crystal, symmetry, system, functional, remark, result
Na2Ga2O2SSe, "Pm, no. 6", -1% equibiaxial strain in (001), r²SCAN, -, volume per atom 19 A^3/atom
In3AlPAs3, "R3m, no. 160", -, WC, -, calculated energy gap 0.2 eV
InGa3P2Sb2, "P-4m2, no. 115", -3% biaxial (001) strain at constant perpendicular cell length, PET-MAD-S 1.6 (machine-learned potential), -, min. optical phonon freq. at Γ (imag. as negative) 52.40 1/cm
ordered V3W0.5Mo0.5, "P4/mmm, no. 123", -, LDA, -, volume per atom 13 A^3/atom
CsH2SI, "Pmma, no. 51", in the RbH2SI lattice, DSH, -, calculated energy gap 6.8 eV
LiSe8, "P-1, no. 2", -, r²SCAN+D3(BJ), -, density of states N(E) averaged over approximately EF ± 0.2 eV 0.218 states/eV per atom; Voigt–Reuss–Hill shear modulus 6.74 GPa; modulus of elasticity (Hill average) 17.51 GPa; isotropic Poisson ratio (VRH) 0.299
SrTaN2, "R-3m, no. 166", -, PET-OMat-S (machine-learned potential), -, volume per atom 13 A^3/atom
L21 VRu2Si, -, -, vdW-DF-cx, not the ground state, net magnetic moment μ 0.2 μ_B/atom